Calculated properties

According to DFT (PBEsol), P substituting for O (site 2 of 4) in SrBi2O4 (C2/m) (1 in 16) (remark: doubtful: it includes the strain energy of another functional's geometry) has a substitution energy of 4.46 eV.
According to DFT (r2SCAN), a cadmium atom occupying a copper lattice site in MgCu₂GeTe₄ (I4̄2m, No. 121) (substituted fraction x = 1/8) has a lattice parameter a of 6.218 Å, a lattice parameter c of 12.12 Å, an avg. dopant–NN distance (4 neighbors) of 2.810 Å and a ΔV_atom/V_atom of 2.926 %.
According to DFT (LDA), an iron atom occupying a germanium lattice site in cristobalite-type germanium(IV) oxide (P4₁2₁2, No. 92) (substituted fraction x = 1/8) has a substitution energy of 2.81 eV.
According to DFT (r2SCAN), neutral antisite palladium on the iron sublattice in MnFePd₂Ni₄ (Pmm2, No. 25) (32-atom cell, chemical potentials of the pure elements) has a formation energy E_f of 0.80 eV.
At the DFT (r2SCAN) level, Si substituting for Ga in Ca2IrGaO6 (C2/m) (1 in 4) shows a substitution energy of -2.47 eV.
According to PET-OMAD-S (machine-learned potential), K₂HfH₆ (P6̄2m, No. 189) has a mean atomic volume of 12.2 A^3/atom.
At the DFT (r2SCAN) level, V₂MoIr (Fm3̄m, No. 225) shows a lattice parameter a of 6.058 Å.
At the hybrid DFT (HSE06) level, BeZn₃TeS₃ (R3m, No. 160) shows a mean atomic volume of 20.4 A^3/atom.
At the DFT (PBEsol) level, Ga2Al2PSb2As (Pmm2) shows a bulk elastic modulus of 63 GPa.
At the hybrid DFT (HSE06) level, a cadmium atom occupying a tin lattice site in RhSn₂ (I4/mcm, No. 140) (substituted fraction x = 1/16) (remark: doubtful: it includes the strain energy of another functional's geometry) shows a substitution energy of 0.30 eV.
According to optB88-vdW, the (101̄0) facet of Sc₃Pt₂Ga₃ (P6̄2m, No. 189) (6.1 Å thick film) has an electron work function of 3.79 eV.
According to r²SCAN+D3(BJ), the (101) facet of Zr₂Ta₂Rh (I4/mmm, No. 139) (6.5 Å thick film) has a DOS near E_F (about ±0.2 eV) of 0.890 states/eV per atom.
According to DFT (r2SCAN), a neutral carbon interstitial in Sc₃ZnO (P6₃/m, No. 176) (30-atom cell, chemical potentials of the pure elements) has a formation energy E_f of -0.42 eV.
At the DD-PBE0 level, Nb substituting for Si in Cu2ZnSiSe4 (Pmn21) (1 in 4) shows a computed max. energy gap near E_F of 1.072 eV, a computed HOMO-LUMO energy gap ΔE_HL of 1.072 eV, a total spin magnetic moment of the cell of 1 μ_B and a largest single-site spin moment (m_max) of 0.703 μ_B. Measurements on undoped Cu2ZnSiSe4 (wurtz-stannite, Pmn21) find a band gap of 2.2 eV (300 K, indirect).
At the MS-B86bl level, ordered Si₀.₅Sn₀.₅ (P4₃22, No. 95) shows a computed bandgap of 0.23 eV.
At the rSCAN level, K₂Na₂OBr₂ (I4/mmm, No. 139) shows an electron effective mass of 0.39 m_e.